First-principles data

At the RPBE level, Cu(111) with 25% of its top-layer atoms replaced by Ga (remark: the added element's arrangement is assumed) shows an electron work function of 4.50 eV.

At the r²SCAN+rVV10 level, a surface Al atom (bonded to 3 O, and to C of the adsorbate; 0.8 Å below the adsorbate-free surface's top heavy atom) beside intact adsorbed CF2 on amorphous Al2O3 bearing 7.2 OH groups per square nanometer (0.90 nm⁻² coverage) (remark: one small patch, and a learned potential made the glass; the surface is metastable, as it has a lower form; at best metastable, as a reacted form is lower; a bond of the surface opens) shows a shortest Al–O bond of 1.71 Å, a max. Al-O bond distance of 1.82 Å and an Al–C bond length to the adsorbate of 2.00 Å.

According to PBE0-D3(BJ), the gas-phase reaction Zr(MeCp)2Me(OMe) + HF → Zr(MeCp)2F(OMe) + CH4 (remark: not checked against measurements; the reactants first form a complex; the barrier from the reactants' complex may be much higher) has a Δ‡H (one step, 298 K, from separated reactants) of -2.4 kJ/mol and a ΔS_act at 298 K, 1 bar (one step, reactants at infinite separation) of -156 J/(mol K).

At the r²SCAN+rVV10 level, a shorted capacitor of polar (Pca21) Hf0.5Zr0.5O2 (111) between Rh(111) electrodes (6 cation planes thick, ordered alloy, fcc Rh strained to fit the film, abrupt single-domain model, polarization counted from cubic fluorite, polarized from bottom to top, with one O vacancy just under cation plane 3 from the bottom (by its place in the cubic fluorite), on a site that is fourfold in the bulk, one per 45 Å², neutral cell) (remark: not checked against measurements) shows an uncorrected E_form per vacancy with μ set by O2 at 0 K of 6.55 eV, a number of electrons accepted from the defect by the atoms of the bottom electrode itself, from Bader charge analysis of 0.13 and a number of electrons donated by the defect to the top electrode's own atoms (Bader analysis) of 0.10.

According to r²SCAN+rVV10, the reaction Si-H + NH3 → Si-NH2 + H2 of one molecule with one Si-H bond in hydrogenated amorphous silicon carbonitride (SiCN:H) with 39% H (modelled as Si36N22C28H54) (at one 1.49 Å bond picked for a low transition state, with the attacked Si bonded to 1 H, 1 N and 2 C, and the leaving H to 1 Si, in the product) (remark: the glass is a bond-switching model) has a Bader charge on Si at the site of attack of 2.96 e and a Bader effective charge of the N atom originating from the molecule of -1.60 e.

At the LAK level, fcc lanthanum metal [#225] (r2SCAN lattice parameters and atomic positions) (remark: the structure isn't fully relaxed; the lattice has imaginary phonons at 295 K in one or more functionals) shows a ballistic conductance per unit area across the (001) plane of 0.913 ×10¹⁵ S/m², a ballistic conductance per unit area across the (110) plane of 0.903 ×10¹⁵ S/m² and a ballistic conductance per unit area across the (111) plane of 0.924 ×10¹⁵ S/m².

According to DFT (r2SCAN), amorphous indium-gallium-zinc oxide with a cation ratio of In:Ga:Zn = 5:1:6 (remark: a learned potential made the glass) has a share of In atoms that are 4-coordinate of 5 %, a share of In atoms that are 5-coordinate of 49 %, a share of In atoms that are 6-coordinate of 44 % and a share of In atoms that are 7-coordinate of 1 %.

According to DFT (r2SCAN), Pt diffusing by the vacancy mechanism in TaSi2 (tantalum disilicide) [#180] (replacing silicon, with a silicon-site vacancy as its partner) has a Q_B(Pt, TS) from Bader charge analysis of -1.25 e, a local magnetic moment on Pt in the transition state of 0.0 μB, a defect relaxation volume in the saddle-point configuration of 2.4 Å3, a closest Pt-Si contact in the saddle-point configuration of 2.46 Å and a closest Pt-Ta contact in the saddle-point configuration of 2.61 Å.

At the harmonic transition-state theory on optB88-vdW//rev-vdW-DF2 level, the step in which adsorbed Ti(NH)F3 and adsorbed H react to give adsorbed Ti(NH)F2 and adsorbed HF on N/Ti-terminated TiN(100) (remark: the same calculation in rev-vdW-DF2 missed its lab check on barriers; freeing the products takes more than this barrier; only an estimate, as no saddle converged; a reactant or product has no intact minimum) shows a log10 of the site-normalized forward rate constant in s⁻¹ at unit coverages, 200 °C of -6.1, a log10 of the site-normalized forward rate constant in s⁻¹ at unit coverages, 300 °C of -2.7 and a log10 of the site-normalized forward rate constant in s⁻¹ at unit coverages, 400 °C of -0.2.

According to DLPNO-CCSD(T)/CBS//B3LYP-D4 plus ωB97M-V/SMD solvation, H3O⁺-mediated Si–C bond hydrolysis in SiF3–CH3 (low-k SiCOH cluster model) in aqueous solution (1 M etchant, 2 more waters treated explicitly, associative channel) (remark: this method missed its lab check; probably too high, as the hydronium must stay beside the bond) has an effective activation Gibbs energy at 25 °C (maximum rise above the lowest preceding minimum, reactants included) of 198.8 kJ/mol and a log10 of the Eyring rate constant per bond (s⁻¹) at 25 °C and 1 M etchant of -22.0.

At the HSE06 on r²SCAN geometries level, an O atom (bonded to 2 In and 1 Ga; 2.98 Å from the defect) at interstitial H (charge +1; as a hydroxyl; nearest metals Zn at 2.5 Å, Zn at 2.5 Å, In at 2.6 Å, Zn at 2.7 Å and In at 2.7 Å) in amorphous 1:1:4 indium-gallium-zinc oxide (remark: such values missed their lab check; a learned potential made the glass; includes a lasting rearrangement of the glass) shows a C_Q(¹⁷O) of 4.26 MHz.

At the a collision-limit estimate on r²SCAN-D4//PBE0-D3(BJ) level, the gas-phase reaction GeH3(CF3) → GeH2(CF3) + H (remark: not checked against measurements) shows a log10 of the upper limit to the high-pressure-limit rate constant (s⁻¹) at 200 °C of -20.9, a log10 of the upper limit to the high-pressure-limit rate constant (s⁻¹) at 300 °C of -14.2 and a log10 of the upper limit to the high-pressure-limit rate constant (s⁻¹) at 400 °C of -9.5.

According to DFT (r2SCAN), a Ga atom (bonded to 4 O; 2.92 Å from the defect) at interstitial H (charge -1; as a hydroxyl; nearest metals Ga at 2.5 Å, Ga at 2.5 Å, Ga at 2.8 Å, Ga at 2.9 Å and In at 3.0 Å) in amorphous-phase InGaZnO4 (remark: not checked against measurements; a learned potential made the glass; metals trap two of the electrons, and in HSE06 such forms are almost never as stable as charge +1; includes a lasting rearrangement of the glass; without the cell's charged background, about 0.2 eV higher per unit of positive charge; with the core hole its sign may differ) has an initial-state gallium 1s core-electron binding energy minus its mean value in the film without defects of 0.06 eV and a Ga 1s binding energy shift in the initial-state approximation, relative to the same atom without the defect of 0.05 eV.

At the HSE06 on r²SCAN geometries level, an In atom (bonded to 7 O at 2.05 to 2.42 Å) in In-Ga-O in the amorphous phase (In:Ga at. ratio 1:1) (defect-free quenched configuration #1) (remark: such values missed their lab check, which had only other elements; a learned potential made the glass) shows a ¹¹⁵In C_Q of -335 MHz.

According to RPBE + a wind-force scattering model, the hop of a host Si atom into an adjacent Si vacancy in RhSi (rhodium monosilicide) [#62] (d = 3.09 Å, Δ(x, y, z) = (0, -1, 0) in fractional coordinates) (remark: the same calculation in r2SCAN missed its lab check; may be far off, as the crystal has few carriers; its sign is often wrong in transition metals; the jump passes through an intermediate minimum) has an electron-wind coefficient K = Z*_wind ρ for current along the jump (negative for a push along the electron flow) of 93 μΩ cm.

According to B2GP-PLYP-D3(BJ)//ωB97X-D3(BJ), the gas-phase dissociative electron attachment e⁻ + Ir(MeCp)(C2H4)2 → Ir(MeCp)(C2H4)⁻ + C2H4 (remark: not checked against measurements) has a 0 K thermochemical limit for the reaction of 1.44 eV.

At the B3LYP-D4/C-PCM level, the intermediate in the aqueous cleavage of the Si-N bond of Si(OH)3-NHSi(OH)3 (a cluster model of silicon nitride) by HF with H3O⁺ (3 further explicit waters, etchant at 1 mol/L, its parts already together, associative path; at this point: adduct) shows a d(Si–N) for the bond to the leaving group of 1.995 Å, a new-bond length d(Si–F) of 1.688 Å and an angle between the newly formed bond and the leaving-group bond of 180 deg.

At the ωB97M-V//ωB97X-D3(BJ) level, the gas-phase dissociative electron attachment e⁻ + CoMe2 → CoMe + CH3⁻ (remark: not checked against measurements) shows a 0 K thermochemical limit for the reaction of 2.04 eV.

At the DFT-PBEsol level, monoclinic (P21/c) HfO2 with Al on 6.25% of the cation sites, compensating vacancies on 1.56% of the O sites and uncompensated vacancies on 1.56% of the O sites (stress-free, one quasi-random Hf30Al2O62 cell) (remark: not checked against measurements) shows a mean strain-clamped static permittivity, electronic plus ionic of 18.0, a one third of the trace of the optical dielectric tensor of 5.00, a smallest principal component of the clamped static dielectric tensor of 15.1, an intermediate principal static κ at fixed strain of 18.4 and a highest principal static relative permittivity at constant strain of 20.4.

According to DD-r²SCAN, the As_Ge-F_O complex in rutile germanium(IV) oxide [#136] (lowest formation energy configuration for each q) (remark: not checked against measurements) has a P_min (q = 0), lowest principal value of the elastic dipole tensor P_ij (P > 0 for expansion) of 15.7 eV, an intermediate eigenvalue of the elastic dipole tensor in charge state 0 (positive for lattice expansion) of 16.6 eV and a maximum eigenvalue of the elastic dipole tensor P_ij for q = 0 (positive = expansive) of 23.0 eV.

According to DFT (r2SCAN), a Zn atom (bonded to 4 O; 3.72 Å from the defect) at interstitial H (charge -1; as a hydroxyl; nearest metals Zn at 2.5 Å, Zn at 2.5 Å, In at 2.5 Å, Zn at 2.6 Å and Zn at 2.8 Å) in In-Zn-O in the amorphous phase (In:Zn at. ratio 1:2) (remark: such values missed their lab check; a learned potential made the glass; metals trap two of the electrons, and in HSE06 such forms are almost never as stable as charge +1) has a ⁶⁷Zn C_Q of 13.1 MHz and a η_Q of 0.88.

At the transition-state theory on rev-vdW-DF2//r²SCAN+rVV10 (no better than guessing on published processes) level, the initial uptake of PH3 with no inhibitor on bare Si(100), with buckled dimers (p(2×2)) versus amorphous Si3N4 with 4.3 NH2 and 4.3 NH per nm² (gas-phase precursor at a pressure of 10 Pa) (remark: this method missed its lab check on sticking probabilities; first steps on ideal surfaces, not a film's selectivity; one patch of a glass that a learned potential made; the limits are for a further step that takes 1 s or no time; the slab has a lower form; this approach missed its lab check on selectivity; uptake on Si3N4 may be too low; uptake on bare Si may be too low) shows a lower bound on log10 of the ratio of the uptake rate on bare Si to that on Si3N4 at 400 °C of 7.3, a lower bound on log10 of the ratio of the uptake rate on bare Si to that on Si3N4 at 500 °C of 4.9, a lower bound on log10 of the ratio of the uptake rate on bare Si to that on Si3N4 at 600 °C of 2.9, a high end of the range of log10(rate of uptake on adsorbate-free Si / rate on Si3N4) at 400 °C of 17.1, a high end of the range of log10(rate of uptake on adsorbate-free Si / rate on Si3N4) at 500 °C of 16.8 and a high end of the range of log10(rate of uptake on adsorbate-free Si / rate on Si3N4) at 600 °C of 15.3.

At the DFT (r2SCAN) level, the fcc Cu(111) / 4 atomic planes of Mo2N (fcc metal with ordered N in half of its octahedral holes)(001) / fcc Cu(111) junction (listed from the bottom up, matched at 10:3:10 surface cells, strained by up to 2%, each crystal's close-packed rows turned from the last one's by 14° then 14°, the two leads twinned) (remark: an idealized interface) shows a lower Cu/Mo2N interfacial interlayer spacing of 2.33 Å, a minimum Cu–N separation across the lower Cu/Mo2N interface of 2.20 Å and a minimum Cu–Mo separation across the lower Cu/Mo2N interface of 2.59 Å.

At the r²SCAN on r²SCAN+rVV10 geometries level, a Hf atom (in C11H13Hf; bonded to H and 11 C, and to 3 Mo of the surface) of reacted HfCp2Me2 (split into C11H13Hf (on Mo) and CH3 (on Mo)) on clean Mo(110) surface (0.89 nm⁻² coverage) (remark: other products may be lower) shows a ground-state Bader charge of Hf of 1.92 e, a q_Bader(Hf) with the core hole (hole charge included) of 1.58 e and a Bader electrons gained by the adsorbate upon core-hole creation (overestimates the charge transfer) of 1.00.

According to DD-r²SCAN, Pt_Hf in HfZrO4 (hafnium zirconate) [#7] (spin-polarized, total moment 1 μB at charge state -3 and 0 μB at charge state -4) (remark: it has rearranged away from the named sites; one charge is never the lowest (negative U); the host also self-traps holes; such values missed their lab check) has a vertical photoluminescence energy for hole capture at charge -4 of 2.57 eV and an E_abs for hole photoemission to the valence band from q = -3 (vertical) of 5.73 eV.

According to r²SCAN ΔSCF on r²SCAN+rVV10 geometries, an N atom (in C12H33N4Ti; bonded to 2 C and Ti; N-C 1.45 to 1.46 Å, N-Ti 1.98 Å) of reacted Ti(NEtMe)4 (turned into C12H33N4Ti (with H from the slab, on O)) on low-cristobalite SiO2 (101) facet terminated by single silanols at 4.9/nm² (0.61 nm⁻² coverage) (remark: its lab check passed, but had no case like this; other products may be lower) has a N 1s BE (vs. E_vac of the adsorbate-free surface, one-point calibration to experiment) of 402.65 eV.

At the transition-state theory on r²SCAN-D4//PBE0-D3(BJ) level, the gas-phase reaction Rh(MeCp)(chd) + H2 → RhH(chd) + MeCpH (chd: 1,3-cyclohexadiene) (remark: not checked against measurements; the saddle lies below the separated products; oxidative addition wasn't searched) shows a decadic logarithm of the rate per molecule (s⁻¹) at T = 200 °C with 100 Pa of the co-reactant of -15.5, a decadic logarithm of the rate per molecule (s⁻¹) at T = 300 °C with 100 Pa of the co-reactant of -11.0 and a decadic logarithm of the rate per molecule (s⁻¹) at T = 400 °C with 100 Pa of the co-reactant of -7.8.

At the DFT (r2SCAN) level, Cl at the asymmetric 82° grain boundary (-1 3 -2)/(-1 0 1) in C54 TiSi2 (lowest arrangement found, 4.97 solute atoms per nm², with a the shortest axis and c the longest) (remark: not checked against measurements; the solute changed the boundary's structure; a lower structure may exist) shows a mean E_seg per solute atom (vs. most stable site in bulk TiSi2, negative = bound) of -3.76 eV.

According to RPBE on rescaled r²SCAN geometries, neutral V_N in TaN (tantalum(III) nitride) [#189] (reference state for the removed atom: pure N) (remark: not checked against measurements) has a ΔE_f of 2.87 eV.

According to rev-vdW-DF2, AlF3(ads) → AlF2(ads) + F(ads) on CoAl(110) with mixed Al/Co termination (remark: this method puts whole depositions too far uphill) has a ΔE_rxn (species adsorbed separately) of 0.54 eV.

According to PBE0-D3(BJ)//ωB97X-D3(BJ), the gas-phase dissociation AlCl(OSiMe3) → AlCl + OSiMe3 (remark: not checked against measurements) has a D_0 of 3.65 eV.

According to HSE06 on r²SCAN+rVV10 geometries, the 180° domain wall on (010) in polar orthorhombic (Pca21) ZrO2 (with the tetragonal pattern kept and the polar layers in register, strained across the polar axis by +3% along a and 0% along b) (remark: not checked against measurements) has a domain wall formation energy (DWE) of 208.5 mJ/m² and an E_m of the whole wall for one step, with O retained in its cation tetrahedron of 38.4 mJ/m².